Simulation summary

Calculations on substitutional Bi on the Mg site (BiMg) in MgO (on 1 of 16 sublattice sites) with mBJ yield a largest local spin magnetic moment μ<sub>spin</sub> of 0.308 Bohr magnetons.
Calculations on GeSnSiN<sub>4</sub> (Cm) with r2SCAN+rVV10 (remark: doubtful) yield a reciprocal of the direction-averaged inverse hole effective mass of 0.983 mₑ.